Computed values

Crystal; System; Method; Remark; Total in-plane IR intensity per cell (both components added) [km/mol]
(001) face of silicon (2×1 structure, rest of the surface covered with H); band of the umbrella of SiH3 bonded to Ge (2 modes per cell) at the reacting site after the step Si2H6(g) → SiH3* + SiH3* (at neighbouring atoms of two dimers in one row (bare Ge and bare Ge)), cell area 2.4 nm²; GGA-PBEsol; "not checked against measurements; the product may have lower forms; rough, from few k-points"; 280